Computed values

Task: estimate the r2SCAN meta-GGA result for Sc7Se8 (Fm-3m, no. 225).
Answer: computed bandgap 0.00 eV